First-principles data

Task: estimate the DFT-PBEsol result for Mo replacing Si at a (110) twin boundary in NiSi (MnP-type) (1.47 solute atoms per nm²) (remark: not checked against measurements).
Answer: most-stable-site segregation energy, bulk NiSi same-site reference, negative when bound -1.30 eV